We ran transition-state theory on optB88-vdW//r²SCAN+rVV10 (no better than guessing on published processes) on the initial uptake of tricarbonyl(trimethylenemethane)ruthenium after the inhibitor bis(dimethylamino)dimethylsilane (100 Pa; a layer with a one-molecule gap in each cell wherever it stays, which leaves Co(0001) and SiOCH with none) on bare Co(0001) versus methylated amorphous SiO2 (a model of SiOCH), with 2.8 Si-CH3 and 1.4 OH per nm² (precursor at 10 Pa) (remark: r2SCAN+rVV10 missed its lab check on sticking probabilities; first steps on ideal surfaces, not a film's selectivity; one patch of a glass that a learned potential made; the limits are for a further step that takes 1 s or no time; the slab may have a lower form; this approach missed its lab check on selectivity; uptake on Co(0001) may be too high; uptake on SiOCH may be too low) and found that its lower limit of log10 of the uptake rate on Co(0001) over that on SiOCH (250 °C) is 7.5, its lower limit of log10 of the uptake rate on Co(0001) over that on SiOCH (350 °C) is 7.0, its upper limit of log10 of the uptake rate on Co(0001) over that on SiOCH (250 °C) is 9.1 and its upper limit of log10 of the uptake rate on Co(0001) over that on SiOCH (350 °C) is 10.5.